1. W(CO)6 adsorbed on H-terminated 4H-SiC(0001), with one H on each top Si atom, non-dissociative adsorption, θ = 1.02 nm⁻²: r²SCAN+rVV10 net Bader charge on the adsorbate -0.02 e, vacuum level shift on adsorption -0.02 eV
2. tungsten mononitride (WN) (Pm-3m), chlorine trapped by the tungsten vacancy, Cl at W vacancy, 3 W and 7 N neighbours, host N displaced off lattice sites, vacancy formation included, Cl from HCl releasing H2, elemental W reference: r²SCAN+rVV10 on rescaled r²SCAN geometries (remark: not checked against measurements) solution energy (without zero-point energy) 3.97 eV, solution energy (with zero-point energy from r2SCAN) 3.98 eV
3. Si2Cl6 adsorbed on Co/Si-terminated CoSi(100) precovered with 2.6 Me-amd per nm², 1.56 nm² cell, Me-amd: N,N'-dimethylacetamidinate: RPBE//rev-vdW-DF2 (remark: the same calculation in rev-vdW-DF2 missed its lab check on clean surfaces) adsorption energy (negative if bound) 2.10 eV
4. amorphous In-Ga-Zn oxide (In:Ga:Zn = 1:1:2), Ga atom (neighbours O at 1.86, 1.93, 2.01 and 2.02 Å; H at 1.64 Å; nearest metal Zn at 3.11 Å; 1.64 Å from the defect) at interstitial H (charge -1; as H on metal; nearest metals Ga at 1.6 Å, In at 2.2 Å, Zn at 2.6 Å, Zn at 2.7 Å and Ga at 3.6 Å): LAK on r²SCAN geometries (remark: such values missed their lab check; a learned potential made the glass; usually not the lowest form at this charge; includes a lasting rearrangement of the glass) quadrupole coupling C_Q of ⁷¹Ga -16.7 MHz, field-gradient asymmetry η 0.44